amorphous Ga-Zn oxide (Ga:Zn = 5:1), Ga atom (bonded to 4 O; 3.33 Å from the defect) at an O vacancy holding one H (charge -1; as H on metal; the missing O was bonded to 2 Ga and 1 Zn; nearest metals Ga at 1.4 Å, Ga at 1.8 Å, Zn at 2.8 Å, Ga at 3.2 Å and Ga at 3.3 Å) by HSE06 on r2SCAN geometries (remark: such values missed their lab check; a learned potential made the glass; metals trap two of the electrons; the sign means little, as η is near 1) → quadrupole coupling C_Q of ⁷¹Ga -18.0 MHz
amorphous In-Ga oxide (In:Ga = 1:5), Ga atom (bonded to 4 O; 3.87 Å from the defect) at an O vacancy holding one H (charge -1; as H on metal; the missing O was bonded to 3 Ga; nearest metals Ga at 1.7 Å, Ga at 1.8 Å, Ga at 2.2 Å, In at 3.2 Å and Ga at 3.4 Å) by HSE06 on r2SCAN geometries (remark: such values missed their lab check; a learned potential made the glass; metals trap two of the electrons, and in HSE06 such forms are almost never as stable as charge +1) → quadrupole coupling C_Q of ⁷¹Ga 21.3 MHz